Computed values

Within DFT-PBEsol, the (100) surface of ZrPS in P4/nmm (7.1 Å film) is found to have an electron affinity of 4.93 eV.

Within DFT-r2SCAN, a (110)-oriented NiAs-type IrSn surface (10.4 Å slab) is found to have a work function of 4.46 eV.

Within HSE06+D3(BJ), Pb_Ga (site 2 of 3) in Ga3In3SeTe5 in Cm (substituted fraction x = 1/9) (remark: doubtful) is found to have a substitution energy of 1.52 eV.

A two-dimensional (2D) nanosheet of NiTa2Se6 (nickel tantalum selenide) was studied in DFT-HSE06, where its work function equals 5.19 eV.

Within HISS, Ni5Ge3 in P63/mcm is found to have a density of states within about 0.4 eV of the Fermi level of 0.229 states/eV per atom.

Within r2SCAN+SOC, a (110)-oriented surface of Mg3Zn2Sn intermetallic in P4/mmm (4.7 Å slab) (remark: doubtful) is found to have a density of states within about 0.2 eV of the Fermi level of 0.287 states/eV per atom.

Within DFT-HSE06, neutral V_Mg in MgY3C (magnesium yttrium carbide) in Pm-3m (relative to the pure elements, supercell of 40 atoms) (remark: doubtful: it includes the strain energy of another functional's geometry) is found to have a defect formation energy of 1.48 eV.

a (100)-oriented AsHgSbSn3 surface in P2_1/m (8.7 Å slab) was studied in DFT-PBEsol, where its density of states within about 0.2 eV of the Fermi level equals 0.351 states/eV per atom.

FGaS in P3m1 was studied in rVV10, where its calculated band gap equals 2.72 eV.

Within HSE06+D3(BJ), Cl_S (site 7 of 7) in ordered WS1.75Te0.25 in Pm (substituted fraction x = 1/28) (remark: doubtful: it includes the strain energy of another functional's geometry) is found to have a substitution energy of 1.70 eV.

Al_Si (site 1 of 2) in Ca3N3Ni4Si4 in I4/mmm (25% Al substitution) was studied in PBEsol+DMFT, where its largest lasting moment of a d shell in the paramagnet equals 0.030 μB and its largest instantaneous moment of a d shell equals 0.974 μB.

Neutral V_Ir (site 1 of 3) in Y2MnIr4Si3 (yttrium manganese iridium silicide) in P-4m2 (simulation box of 30 atoms) was studied in DFT-PBEsol (remark: not the ground state), where its density of states within about 0.4 eV of the Fermi level equals 0.646 states/eV per atom, its spin polarisation near the Fermi level equals -5.76 %, its net spin moment of the cell equals 5.336 μB and its largest spin moment on one atom equals 2.067 μB.

Within HSEsol, the (010) surface of K2AuAgO4 in Amm2 (8.6 Å film) is found to have a calculated smallest direct gap of 2.379 eV.

Within DFT-r2SCAN, the (11-20) surface of Sr6Pt2Pd in P-31m (11.0 Å film) is found to have a surface energy of 0.64 J/m2.

Cs2IrBr5 (cesium iridium bromide) in P4/mmm was studied in DFT-r2SCAN, where its net moment equals 0.05 μB/atom.

A thin (010)-oriented layer of ordered GaP0.5Sb0.5 (approximately 7 Å in thickness, {11-20}-oriented with respect to the parent hexagonal axes) was studied in PBEsol+D3(BJ), where its work function equals 4.58 eV.